crystal, space group, theory, remark, calculated reach of empty surface states into the gap [eV], calculated reach of filled surface states into the gap [eV], calculated part of the gap that surface states fill [eV]
chalcopyrite magnesium silicon arsenide, "I4̄2d, #122", a search for surface states (r2SCAN), may differ on a face or cut of like energy, 0.44, 0.00, 0.44
La2Ti2SiO9, C2/m, a search for surface states (r2SCAN), may differ on a face or cut of like energy, 0.00, 0.36, 0.36
BaMg3Ga2Ge2O10Cl2, P-1, a search for surface states (r2SCAN), -, 0.07, 0.02, 0.09
Sr₂(AsO₄)Cl, "P2₁/c, #14", a search for surface states (r2SCAN), may differ on a face or cut of like energy, 0.06, 0.00, 0.06